| crystal | case | method | remark | electronic energy of the sextet relative to the doublet [eV] |
|---|---|---|---|---|
| gaseous MoCpBr⁻ | doublet, anion of: bromo(cyclopentadienyl)molybdenum | r2SCAN-D4//ωB97X-D3(BJ) | - | -0.01 |
| gaseous MnBr(CO)5⁺ | doublet, cation of: bromopentacarbonylmanganese | PBE0-D3(BJ)//ωB97X-D3(BJ) | a ground state's spin is unsure | 0.52 |